{"compound": "cobalt disilicide", "space_group": "Fm-3m", "system": "silicon atoms randomly occupying cobalt lattice sites, 2.9 defects per 100 lattice sites, i.e. 9% of the Co sublattice", "method": "r2SCAN on PBEsol geometries", "rough proportion of the projected density of states (PDOS) at the Fermi energy due to cobalt [%]": 73, "rough proportion of the projected density of states (PDOS) at the Fermi energy due to silicon [%]": 27}